formula; space group; system; method; remark; result
TaNbWSi6; Fmm2, no. 42; neutral Ta on the Si site (TaSi) (next to 1 Nb, 5 Si, 1 Ta and 3 W), 27-atom supercell, elemental reference states; HSE06 hybrid DFT; doubtful: it includes the strain energy of another functional's geometry; E_f 1.9 eV
Ca2Ir3PtSi4; C222; Al substituting for Si (site 2 of 3), 1 in 12; DFT (PBEsol); -; electronic DOS in a window of about ±0.4 eV centered on the Fermi energy 0.459 states/eV per atom
nickel germanide; -; (10-10)-oriented film, approximately 10 Å thick; DFT (PBEsol); -; electronic DOS in a window of about ±0.2 eV centered on the Fermi energy 0.680 states/eV per atom
YAlCO; P6_3mc, no. 186; (11-20) facet, film 5.1 angstroms in thickness; HSE06 hybrid DFT; -; computed bandgap 1.4 eV